Calculated properties

formula  space group  system  theory  remark  result
bare Co(0001)  -  surface Co atom (bonded to H and 9 Co, and to Si of the adsorbate; 0.1 Å above the adsorbate-free surface's top heavy atom; one of 3 alike) beside the adsorbed product of the step SiH3* → SiH2* + H* (earlier: SiH4 dissociates at its bond to H), coverage 1.19 per nm²  RPBE ΔSCF on r2SCAN+rVV10 geometries  its lab check passed, but had no case like this; its calibration, in a metal, may not carry over; the product may have lower forms; about the mean of a spin-split line  core-level Co 2p3/2 binding energy (from the Fermi level, calibrated to one measured line) 778.25 eV
bare tetragonal SrTiO3(001), TiO2-ended  -  etch step *TiF3 + HF(g) → *TiF3-F + H (on 1 O), where F is shared with Ti, Sr and Sr (HF splitting its H-F bond; once the site has reacted with 3 HF), 1.21 nm² cell  r2SCAN+rVV10  -  zero-point correction to the activation barrier (from an intermediate) -0.02 eV; zero-point correction to the transition-state energy (relative to the separated reactants) 0.09 eV; zero-point correction to the adsorption energy before reaction 0.07 eV
monoclinic HfO2  P21/c  Re on Hf's site, charge +3, atom: Hf with 7 O at 2.03 to 2.29 Å, 4.0 Å from the defect  r2SCAN ΔSCF  such values missed their lab check, which had only other elements; the frozen core may make Hf's shifts 10 to 20% too large  core-level Hf 4f binding-energy shift (relative to the perfect crystal) 0.76 eV; initial-state part of the Hf 4f shift (relative to the perfect crystal) 0.77 eV; final-state (screening) part of the Hf 4f shift (relative to the perfect crystal) -0.01 eV
P42/nmc tetragonal Hf0.25Zr0.75O2, La on 12.5% of cation sites, compensating O vacancies on 3.12% of O sites  -  fully relaxed Zr21Hf7La4O62 supercell, one special quasi-random structure  HSE06 on r2SCAN+rVV10 geometries  the same calculation in r2SCAN+rVV10 missed its lab check; the polar phase is strongly distorted; the tetragonal cell is distorted, and is tetragonal only on average  energy relative to the polar Pca21 phase -27.9 meV per formula unit
PdSi (palladium silicide)  Pnma, no. 62  freestanding [100]-oriented nanowire, 0.64 nm in diameter,, 12 atoms/cell, cell formula Pd6Si6, 300 K, I ∥ wire axis  r2SCAN meta-GGA  not checked against measurements  ballistic conductance (Fermi level shifted by -0.2 eV) 1.90 G₀; ballistic conductance (Fermi level shifted by -0.1 eV) 2.13 G₀; ballistic conductance (Fermi level shifted by +0.1 eV) 1.03 G₀; ballistic conductance (Fermi level shifted by +0.2 eV) 1.00 G₀
amorphous multicomponent oxide with In, Ga and Zn cations in a mole ratio of 3:1:1  -  O atom (bonded to 2 In, 1 Ga and 1 Zn at 1.94 to 2.27 Å), non-defective cell, melt-quench realization 7  r2SCAN with semicore states  such values missed their lab check; a learned potential made the glass; the sign means little, as η is near 1  quadrupole coupling C_Q of ¹⁷O 1.99 MHz
CN adsorbed on Al/Co-terminated CoAl(110) precovered with 4.4 N per nm²  -  0.91 nm² cell  rev-vdW-DF2  this method missed its lab check on clean surfaces  formation energy (against CH4(g), NH3(g) and H2(g)) 1.88 eV; change in adsorption energy from the clean surface (positive if weaker) 0.25 eV
amorphous phase of Si4O5N2  -  one NH3 molecule, at one cell's bottleneck, in a ring of 8 Si, 3 N and 5 O atoms, centred 2.03 Å from the nearest atom of the undisturbed glass, closest contact H to O 1.94 Å  r2SCAN+rVV10  a learned potential made the glass; a lower path may be missing  length of the hop over the barrier 1.3 Å; largest net move of an atom of the glass in the hop over the barrier 0.8 Å; barrier of that single hop from its shallower side (at coarser settings) 0.61 eV; barrier of that single hop from its deeper side (at coarser settings) 1.15 eV
Si at the Σ11 (113)[1-10] symmetric tilt grain boundary in bcc W  -  substituting for W, 3.0 solute atoms per nm²  PBEsol + Landauer transport  the same calculation in r2SCAN missed its lab check on pure metals' clean boundaries; the functionals differ widely on the added resistance; may not be converged  specific resistance added to the clean boundary's 0.27 fΩ m²; specific resistance 1.51 fΩ m²; mean electron reflection probability 58.6 %; Landauer conductance per area 0.3885 ×10¹⁵ S/m²
β-Ga2O3  C2/m  Ca on Ga's site next to Ge on Ga's site, charge 0, on the Ga site with 6 O at 1.94 to 2.07 Å and the Ga site with 4 O at 1.84 to 1.87 Å, atom: O with 1 Ge at 1.73 Å, 1 Ga at 1.84 Å and 1 Ca at 2.21 Å, 1.7 Å from the defect  r2SCAN meta-GGA  -  Bader charge of O (ground state) -1.32 e; change in the Bader charge of O (from the perfect crystal) -0.02 e
InGaZnO4 (indium gallium zinc oxide)  P2/m, no. 10  substitutional Li on the Zn site adjacent to substitutional W on the In site, Ga and Zn ordered in rows, charge 0, spin 1, on the In site with 6 O at a mean 2.19 Å, about C1 symmetry, nucleus: O with 1 W at 1.98 Å, 1 Li at 2.05 Å and 2 In at 2.17 to 2.21 Å, 1.98 Å from the atom with the most spin  r2SCAN on HSE06 geometries  sensitive to the k-mesh; in a test radical the isotropic part was over 25% off the all-electron value  isotropic ¹⁷O hyperfine coupling a -6.21 MHz; axial ¹⁷O hyperfine coupling b (A∥ = a + 2b) -3.49 MHz
amorphous In-Ga-Zn oxide (In:Ga:Zn = 3:2:1)  -  Ga atom (neighbours O at 1.83, 1.89, 1.95 and 2.08 Å; H at 1.79 Å; nearest metal In at 3.06 Å; 1.79 Å from the defect) at an O vacancy holding one H (charge +1; as H on metal; the missing O was bonded to 1 In, 1 Ga and 1 Zn; nearest metals Ga at 1.8 Å, In at 2.1 Å, Zn at 2.3 Å, Ga at 3.1 Å and In at 3.7 Å)  HSE06 on r2SCAN geometries  such values missed their lab check; a learned potential made the glass  quadrupole coupling C_Q of ⁷¹Ga -9.7 MHz; field-gradient asymmetry η 0.87
S vacancy with added O near the interface of amorphous SiO2 on monolayer MoS2  -  d = 1.5 Å from interface 1 into ML MoS2  HISS  one site in one model; shallow levels aren't counted  stable charge across the gap of monolayer MoS2 0.00 e
Ge(110) with a full layer of F, one on each top Ge atom  -  etch step (*Ge)GeF3 + Br(g) → *Ge• + GeBrF3(g) (Br• breaking the last Ge-Ge back bond; once the site has reacted with 2 F2), A = 1.36 nm² per surface cell  RPBE//r2SCAN+rVV10  r2SCAN+rVV10 missed its lab check on barriers; semilocal DFT tends to lower or remove radicals' barriers  activation barrier (from the adsorbed state) 0.36 eV
gas-phase protonolysis MoO2I2 + (CH3)2NNH2 → MoO2(CH3N(CH3)NH)I + HI  -  -  ωB97X-D3(BJ)  -  activation entropy at 298 K and 1 bar (from separated reactants, singlet path) -198.0 J/(mol K); zero-point contribution to the activation enthalpy (from separated reactants, singlet path) 1.1 kJ/mol
amorphous Al2O3 on monolayer MoS2  -  O atom (bonded to 1 S at 1.51 Å and 1 Al at 1.94 Å with an angle of 146°; 0.0 Å from the defect's centre; 0.1 Å into the amorphous Al2O3 from the interface) at an O dangling bond (backed by two Al) (charge +1; 0.1 Å into the amorphous Al2O3 from the interface) in a stack  HSE06 on HSE06+D3(BJ) geometries  one small model of the interface; includes a wider rearrangement of the stack; atoms move off their sites; the defect has rebonded away from its first site  intrinsic-atomic-orbital (IAO) charge of O (ground state) -0.79 e
gas-phase dissociative ionization e⁻ + NbF5(SMe2) → NbF5 + Me2S⁺ + 2 e⁻  -  -  ωB97M-V//ωB97X-D3(BJ)  not checked against measurements  thermochemical threshold energy at 0 K 9.46 eV
(101) surface of α-cristobalite SiO2 with 4.9 Q³ silanols/nm²  -  gain peak (mostly the O-H stretch of OH bonded to Hf and Si) in the infrared difference spectrum (after less before, reacting groups only, field normal to the surface, 20 cm-1 line width) of the step O-Hf(NEtMe)(OH)2* + H2O → O-Hf(OH)3* + HNEtMe (earlier: Hf(NEtMe)4 binds at O-H and loses NEtMe as HNEtMe, then H2O replaces the grafted group's NEtMe with OH, releasing HNEtMe (twice)), A_cell = 1.6 nm²  r2SCAN+rVV10  such values missed their lab check in r2SCAN+rVV10; the product may have lower forms  harmonic wavenumber 3691 cm-1
bare amorphous Al2O3  -  ligand transfer O* + COCl2 → O-COCl* + Cl*, which hands Cl to a top Al atom (originally bonded to 3 O), 1.11 nm² cell  RPBE//r2SCAN+rVV10  not checked against measurements; one patch of a glass that a learned potential made; the ligand ends on another atom  reaction energy (from the separated reactants to the product) -1.53 eV
interstitial Hf in amorphous Ru72B28  -  seeded in the largest open-volume sites and relaxed, site-averaged  PBEsol on r2SCAN geometries  the same calculation in r2SCAN missed its lab check; a learned potential made the glass; single hops understate the barrier to diffusion  barrier of the easiest single hop 2.04 eV
bixbyite In2O3  Ia-3  F on O's site next to Si on In's site, charge +2, C1 symmetry, local vibrational mode: the 2nd highest of 5  r2SCAN meta-GGA  -  share of the mode's kinetic energy (on an O 1.70 Å from the defect's Si, the higher in share of 2 such) 0.35; share of the mode's kinetic energy (on the defect's Si) 0.35; share of the mode's kinetic energy (on an O 1.70 Å from the defect's Si, the lower in share of 2 such) 0.14; share of the mode's kinetic energy (on an O 1.69 Å from the defect's Si) 0.08; angle of the motion from a ⟨100⟩ direction (for the defect's Si) 26 degrees
amorphous multicomponent oxide with In, Ga and Zn cations in a mole ratio of 1:4:1  -  Zn atom (bonded to 4 O; 3.22 Å from the defect) at an O vacancy holding two H (charge +2; as one H on metal and a hydroxyl; the missing O was bonded to 2 Ga and 1 Zn; nearest metals Ga at 1.9 Å, Ga at 2.2 Å, Zn at 2.6 Å, Ga at 3.0 Å and Ga at 3.6 Å)  r2SCAN meta-GGA  not checked against measurements; a learned potential made the glass; without the cell's charged background, about 0.2 eV higher per unit of positive charge; with the core hole its sign may differ  initial-state Zn 1s binding-energy shift (relative to its element's mean in the defect-free film) 0.22 eV; initial-state Zn 1s binding-energy shift (relative to the same atom without the defect) 0.23 eV
amorphous In-Zn-O with In:Zn = 2:1  -  In atom (bonded to 6 O at 2.08 to 2.30 Å), non-defective cell, melt-quench realization 3  r2SCAN with semicore states  such values missed their lab check, which had only other elements; a learned potential made the glass  quadrupole coupling C_Q of ¹¹⁵In -173 MHz
amorphous phase of Al3O3N  -  reaction Al-N + H2 → Al-H + H-N of one molecule with one Al-N bond, at a 1.85 Å scissile bond chosen as representative, where the attacked aluminum has 2 O and 2 N ligands and the leaving nitrogen binds 4 Al, its other bonds at 85°, 107° and 125° to this one  rev-vdW-DF2 on r2SCAN+rVV10 geometries  the same calculation in r2SCAN+rVV10 missed its lab check on reaction energies; a learned potential made the glass; other bonds change too; the search is unsure in glasses with a metal; the attacked bond doesn't fully break  reaction energy (from the free gas and the empty glass, negative if favourable) 1.97 eV